First-principles data

isolated neutral Zr–Sn atom pair, head-on approach along the lowest potential curve found, at the stated c.m. energy by scalar-relativistic r2SCAN (remark: not checked against measurements) -> distance of closest approach (at 300 eV) 0.943 Å, distance of closest approach (at 1000 eV) 0.698 Å, distance of closest approach (at 3000 eV) 0.4937 Å
amorphous oxide of In and Zn in the atomic ratio 2:1, O atom (bonded to 2 In and 1 Zn at 1.91 to 2.12 Å), quenched, defect-free, sample ID 1 by DFT (r2SCAN) (remark: such values missed their lab check; a learned potential made the glass) -> quadrupole coupling C_Q of ¹⁷O 4.51 MHz, field-gradient asymmetry η 0.27
interstitial H in amorphous In-Ga-Zn-O with an In:Ga:Zn atomic ratio of 1:1:2, mean of the samples by HSE06 (relaxed in HSE06) + transition-state theory with r2SCAN prefactors (remark: a learned potential made the glass; the activation energy is too high, to judge by measurements) -> log10 of the defect's diffusivity in cm²/s (charge +1, at 100 °C) -17.9, log10 of the defect's diffusivity in cm²/s (charge +1, at 200 °C) -14.4, log10 of the defect's diffusivity in cm²/s (charge +1, at 300 °C) -12.2, log10 of the defect's diffusivity in cm²/s (charge +1, at 400 °C) -10.6
cubic trimolybdenum silicide (Pm-3n, #223), random vacancies on the Mo sublattice, 6.2 defects per 100 lattice sites, i.e. 8% of the Mo sublattice, static lattice, directionally averaged by r2SCAN + Kubo-Greenwood on PBEsol geometries (remark: not checked against measurements) -> residual resistivity 105 μΩ cm, residual resistivity per defect concentration 17 μΩ cm per % of sites
Σ57 (558)[1-10] symmetric tilt grain boundary in bcc W by r2SCAN + Landauer transport (remark: this method missed its lab check; may not be converged) -> specific resistance 1.20 fΩ m², mean electron reflection probability 50.1 %, Landauer conductance per area 0.4174 ×10¹⁵ S/m²
bare Pnma-NiSi(010) (shortest cell edge along b), C atom (bonded to O and Co, and to Ni of the surface) of intact adsorbed Co(CO)3(NO), adsorbed at an areal density of 0.89/nm² by PBEsol ΔSCF on r2SCAN+rVV10 geometries (remark: not checked against measurements; the thin slab distorts; the surface is metastable, as it has a lower form; partly dissociated, with a bond stretched by over 18%; a bond of the surface opens) -> core-level C 1s binding-energy shift (relative to C bonded to O and Co in gaseous Co(CO)3(NO), after adding the adsorbate-free surface's work function) -3.09 eV
α-gallium(III) nitride, Ag_Ga defect, most stable configuration of each charge state by DFT (r2SCAN) (remark: not checked against measurements) -> lowest principal value of the elastic dipole (positive if it expands the crystal) (charge 0) 6.4 eV, middle principal value of the elastic dipole (positive if it expands the crystal) (charge 0) 6.9 eV, highest principal value of the elastic dipole (positive if it expands the crystal) (charge 0) 13.2 eV
cubic aluminum (Fm-3m, #225), calcium on an aluminum site at a coherent twin boundary (CTB) on (111), vs. its position in the bulk host by PBEsol on rescaled r2SCAN geometries (VASP) (remark: not checked against measurements; the reference site may not be converged) -> site energy (0.0 Å from the fault's middle, in hexagonal stacking) -0.041 eV, site energy (2.3 Å from the fault's middle, in cubic stacking) -0.118 eV
isolated neutral Ge–Nb atom pair, energetically most favorable electronic state identified by scalar-relativistic r2SCAN -> highest occupied orbital energy (2.2 Å apart) -4.55 eV
a-InGaZnO4 at a low density of 4.75 g/cm³, H atom (neighbours Ga at 1.54 Å (which has 3 O); nearest O at 2.78 and 2.96 Å) at interstitial H (charge -1; as H on metal; nearest metals Ga at 1.5 Å and In at 3.3 Å) by HSE06 on r2SCAN geometries (remark: such values missed their lab check, which had only other elements; a learned potential made the glass; usually not the lowest form at this charge) -> quadrupole coupling C_Q of ²H 0.078 MHz, field-gradient asymmetry η 0.03
magnesium aluminum oxide spinel, Cu_i defect by DD-RSH-CAM (remark: a lower state may be missing; this method missed its lab check on levels) -> zero phonon line (hole capture at charge +1) 4.65 eV, relaxation energy (hole capture at charge +1) 1.53 eV, mean phonon energy (hole capture at charge +1) 79 meV, lower bound on the Huang Rhys factor (hole capture at charge +1) 19.3, classical barrier to nonradiative capture (hole capture at charge +1) 1.59 eV, emission peak if radiative (hole capture at charge +1) 3.12 eV
cubic lithium aluminide (Fd-3m, #227), V_LiV_Al by RPBE (remark: the same calculation in r2SCAN missed its lab check on diffusion in compounds; its lowest form is 2 × Li vacancy plus Li on Al's site; a lower path may exist) -> migration barrier 1.08 eV, migration barrier counted from the lowest metastable state on its path 0.86 eV, saddle-point energy relative to the unreconstructed defect 0.71 eV
noncrystalline HfO2 having OH at an areal density of 6.7 per nm², plus the surface species produced by Ru(dmbd)(CO)3 → Ru(dmbd)(CO)2* + CO, H2 adsorbed, cell footprint 1.19 nm² by r2SCAN+rVV10 (remark: one patch of a glass that a learned potential made; the precursor's own reaction is doubtful) -> shortest distance from the molecule's H to the surface's O 2.73 Å, net Bader charge of the adsorbed molecule 0.00 e
interstitial Ru in 42% H a-SiC:H, ground-state site in each structural model, averaged over models by r2SCAN+rVV10 on r2SCAN geometries (remark: not checked against measurements; the glass is a bond-switching model) -> transition level above valence band (+1/0) 0.06 eV, transition level above valence band (0/-1) 2.18 eV
layered hexagonal AlN alloyed with Gd (8.33% of the cation sublattice), flat layers imposed, lattice-matched in plane to wurtzite (0001), biaxially strained by -3%, one SQS supercell (Al44Gd4N48) by r2SCAN+rVV10 -> mean Bader charge of Al 2.50 e, mean Bader charge of Gd 1.85 e, mean Bader charge of N -2.44 e
Br loss from SiHBr3* to give SiHBr2* and Br* on the Si-terminated (10-11) facet of hexagonal-phase MoSi2 by optB88-vdW//rev-vdW-DF2 (remark: not checked against measurements; the surface itself rearranges) -> reaction energy (each species adsorbed separately) -0.93 eV
Si(100) 2×1 with each dimer OH-capped on one atom and H-capped on the other, the OH-capped atoms all on the same side of the row, etch step (*Si)2(*SiH)Si(OH) + H2O(g) → (*Si)2Si(OH)2 + *SiH2 (H2O breaking the Si-Si dimer bond), simulation cell with a 1.18 nm² cross-section parallel to the surface by r2SCAN+rVV10 -> Si-O distance at the transition state (a bond that the reaction forms) 1.87 Å, Si-H distance at the transition state (a bond that the reaction forms) 2.24 Å, O-H distance at the transition state (a bond that the reaction breaks) 1.00 Å, Si-Si distance at the transition state (a bond that the reaction breaks) 3.22 Å, lower bound on the transition state's imaginary frequency 175 cm-1
4H-SiC (P63mc), Ga on C's site, 4H polytype, hexagonal (h) C site, charge +1, 2 unpaired electrons, no free-carrier scattering, 1e20 defects/cm³, averaged over directions by HSE06 (partly with r2SCAN force constants) + T-matrix and Boltzmann transport (remark: the same calculation in r2SCAN missed its lab check on dopants that give free carriers; the defect's scattering is probably a little low; leaves out scattering by the defect's spin or reorientation; from a small supercell, whose images affect the defect strongly) -> reduction of the lattice thermal conductivity at 300 K 69 %, added thermal resistivity at 300 K 4.7 m K/kW
orthorhombic Ca2MgPt2 (Immm, #71) by r2SCAN with spin–orbit coupling + Boltzmann transport (remark: the same calculation in r2SCAN missed its lab check) -> phonon-limited resistivity at 673 K (along a) 21.5 μΩ cm, phonon-limited resistivity at 673 K (along b) 27.9 μΩ cm, phonon-limited resistivity at 673 K (along c) 32.5 μΩ cm, phonon-limited resistivity at 673 K (averaged over directions) 26.5 μΩ cm
tetragonal pentatungsten trisilicide (I4/mcm, #140), Cl_Si defect, the 8h Si site by LAK + defect scattering theory (remark: not checked against measurements; spin-orbit coupling would change it) -> residual resistivity in the dilute limit (averaged over directions) 38.9 μΩ cm per at.%
H⁺ fragment ion production via e⁻ + AlH(SiH3) → Al(SiH3) + H⁺ + 2e⁻ in the gas phase by CCSD(T)//ωB97X-D3(BJ) (remark: not checked against measurements) -> thermochemical threshold energy at 0 K 15.73 eV
Fe(PH3)(CO)4(s), molecular crystal, space group Cc, 2 formula units per primitive cell by r2SCAN+rVV10//rev-vdW-DF2 (remark: the same calculation in rev-vdW-DF2 missed its lab check on differences between like compounds) -> static sublimation energy (no vibrations) 86.6 kJ/mol, sublimation enthalpy at 298 K 80.4 kJ/mol
cubic ruthenium monosilicide (Pm-3m, #221) by PBEsol on rescaled r2SCAN geometries (remark: not checked against measurements) -> bulk ballistic conductance per area at 300 K (along [111]) 0.456 ×10¹⁵ S/m²
HfSiO4 (I41/amd), vacancy of O next to a vacancy of O, charge -3, spin 1/2, about C1 symmetry, nucleus: Hf with 6 O at 2.11 to 2.68 Å and 1 Hf at 3.06 Å, 3.06 Å from the atom with the most spin by DD-PBE0 on HSE06 geometries (remark: hardly checked against measurements for such a metal; the orbital term is left out, and may be large; the isotropic part lacks core polarization) -> isotropic ¹⁷⁷Hf hyperfine coupling a 99.3 MHz, axial ¹⁷⁷Hf hyperfine coupling b (A∥ = a + 2b) 8.45 MHz